Computed values

At the r2SCAN on r2SCAN+rVV10 geometries level, a surface C atom (bonded to H and 3 Si; 0.1 Å below the adsorbate-free surface's top heavy atom) beside reacted acetic acid (split into C2H3O2 (on C and Si) and H (on C)) on 4H-SiC slab with a bare (112̄0) face (coverage 0.93 × 10¹⁴ cm⁻²) (remark: other products may be lower) shows a Bader charge of C (ground state) of -2.16 e and a Bader charge of C (with the core hole, counting its charge) of -2.07 e.